| crystal | system | functional | remark | result |
|---|---|---|---|---|
| Mg/Ge co-substituted wurtzite GaN with cation-site fractions of 4.17% Mg and 4.17% Ge | zero stress, one Ga<sub>44</sub>Mg<sub>2</sub>Ge<sub>2</sub>N<sub>48</sub> SQS supercell, coherent switching path through the planar layered-hexagonal structure | LDA | the same calculation in r2SCAN+rVV10 missed its lab check; real films switch at far lower fields | intrinsic coercive field from the path's steepest slope (forward) 41.3 MV/cm; intrinsic coercive field from the path's steepest slope (backward) 41.3 MV/cm |
| gallium interstitial close to the amorphous HfO<sub>2</sub>/amorphous In<sub>3</sub>GaZn<sub>2</sub>O<sub>8</sub> interface | 7.0 Å into the amorphous In3GaZn2O8 from interface 2, bonded to 4 O at charge +3, Fermi level at the VBM of amorphous In3GaZn2O8, against α-Ga | HSE | one site in one model; a hybrid's energy for a metal is a doubtful reference; not checked against measurements | formation energy (charge +3) -7.36 eV |
| perovskite SrHfO3 with 1 La for Sr and 1 K for Sr in 8 formula units | lowest arrangement found, stress-free, space group Pm | r2SCAN+rVV10 | not checked against measurements | share of O in the valence band edge 0.95; share of Hf in the conduction band edge 0.77; share of Sr in the conduction band edge 0.08; share of La in the conduction band edge 0.07; share of O in the conduction band edge 0.07 |
| In-Ga-O in the amorphous phase (In:Ga at. ratio 1:1) | O atom (bonded to 3 In and 1 Ga at 1.89 to 2.30 Å), sample 5, generated by quenching, no defect introduced | r2SCAN with semicore states | such values missed their lab check; a learned potential made the glass | quadrupole coupling C_Q of ¹⁷O 2.27 MHz |